DFT results

At the HISS level, the (110) face of MgW4Ir5 (space group P4/mmm) (5.9 Å film) shows an E_vac − EF of 4.85 eV.
At the optPBE-vdW level, the (100) face of HfRh2Al5 (space group I4/mmm) (8.1 Å film) shows an E_vac − EF of 4.67 eV.
At the DFT-r2SCAN level, the (100) surface of Rh2AgGa2 (space group P4/mbm) (7.1 Å film) shows an E_vac − EF of 4.52 eV.
At the DFT-PBEsol level, the (010) face of ScNiGa2 (space group Cmcm) (18.9 Å film) shows an E_vac − EF of 3.47 eV.
At the DFT-PBEsol level, the (010) face of VNiSi (space group Pnma) (7.0 Å film) shows an E_vac − EF of 4.69 eV.
At the DFT-PBEsol level, a neutral Mo vacancy defect (VMo) (site 3 of 3) in a sheet of NbMo3S8 (36-atom cell) shows an E_vac − EF of 5.86 eV.
At the DFT-HSE06 level, a (11-20) film of Y2C (about 7 Å thick, with Lu for the outermost Y) (remark: doubtful: this k-mesh is coarse for a metal) shows an E_vac − EF of 2.91 eV.
At the DFT-r2SCAN level, the (100) face of InCu3Au4Sn4 (space group C2/m) (19.9 Å film) shows an E_vac − EF of 4.54 eV.
At the HISS level, the (001) surface of MoRu6Al5 (space group Immm) (19.0 Å film) shows an E_vac − EF of 4.85 eV.
According to r2SCAN+D3(BJ)+SOC, the (010) surface of Ta3Mo (space group P21/m) (9.2 Å film) has an E_vac − EF of 4.79 eV.
According to DFT-HSE06, the (010) face of Sr3Au4Al2 (space group C2/m) (9.1 Å film) has an E_vac − EF of 3.17 eV.
At the DFT-PBEsol level, the (0001) face of Mg4In3 (space group P63/m) (13.2 Å film) shows an E_vac − EF of 3.76 eV.
At the DFT-HSE06 level, the (100) face of Zr2PdH2 (space group I4/mmm) (4.7 Å film) shows an E_vac − EF of 4.02 eV.
At the DFT-r2SCAN level, the (010) surface of Ba2Cu3O5 (space group Immm) (3.9 Å film) (remark: doubtful) shows an E_vac − EF of 2.45 eV.
According to optPBE-vdW, the (010) surface of La3In2Ga2 (space group C2/m) (10.4 Å film) has an E_vac − EF of 3.26 eV.
According to DFT-PBEsol, the (110) surface of TaNi4Al5 (space group P4/mmm) (8.0 Å film) has an E_vac − EF of 4.64 eV.
According to HSEsol, the (010) surface of MnFe3Co (space group Imm2) (5.2 Å film) has an E_vac − EF of 4.61 eV.
According to DFT-HSE06, a (100) film of Ti7Nb3 (about 13 Å thick (on the ordered crystal's own axes), with Ta for the outermost Ti) has an E_vac − EF of 3.69 eV.
According to HSE03, the (10-10) face of HfCu2Al (space group P63/mmc) (10.8 Å film) has an E_vac − EF of 3.76 eV.
At the DFT-PBEsol level, a (100) surface slab of CaAu2Si2 (about 11 Å thick, with Ni for the outermost Au) shows an E_vac − EF of 4.05 eV.
According to GAM, the (110) face of Y5Ir4Ni (space group P4/mmm) (7.1 Å film) has an E_vac − EF of 3.59 eV.
At the HSE03 level, the (110) face of Zr2Ag3 (space group I4/mmm) (7.1 Å film) shows an E_vac − EF of 3.91 eV.
At the DFT-r2SCAN level, a (100) surface slab of SrInN (about 10 Å thick (on the ordered crystal's own axes), with Tl for the outermost In) shows an E_vac − EF of 3.17 eV.
At the DFT-HSE06 level, the (11-20) surface of Ag4CuIn (space group P3m1) (5.9 Å film) shows an E_vac − EF of 4.19 eV.